With a mean-field microkinetic model on r²SCAN+rVV10//rev-vdW-DF2 (worse than guessing on published processes), we obtain for thermal ALD of Ir on Ir(111) from Ir(C2H4)2(acac), then O2, then CH3OH (doses: 10 Pa for 2 s then 100 Pa for 10 s then 100 Pa for 10 s, with 5 s purges, acac: acetylacetonate) (remark: this model missed its lab check; depends on steps whose barriers are unknown; the model has no sink for the precursor's carbon, so any that stays limits growth; self-limited growth) a net growth per cycle (GPC) of Ir at 300 °C of 1.5 atoms/nm².

With a mean-field microkinetic model on rev-vdW-DF2 (worse than guessing on published processes), we obtain for the CpIr(CO)2/SiH<sub>2</sub>I<sub>2</sub> thermal ALD process for IrSi on Si-terminated IrSi(011) (b < a < c) (doses: 10 Pa for 2 s then 100 Pa for 10 s, with 5 s purges) (remark: this model missed its lab check; growth from the precursor alone may be false; the precursor already loosens a ligand as it lands; the model has no sink for the precursor's carbon, so any that stays limits growth; some by-products' volatility is assumed; no growth of IrSi, with solid SiC favoured; that may be false, as this functional puts deposition too far uphill) a net growth per cycle (GPC) of Ir at 100 °C of 0.00 atoms/nm² and a net growth per cycle (GPC) of Si at 100 °C of 0.00 atoms/nm².